{"compound": "amorphous As32Ge18Se31S19", "method": "r2SCAN+rVV10", "remark": "a learned potential made the glass", "density [g/cm³]": 4.04}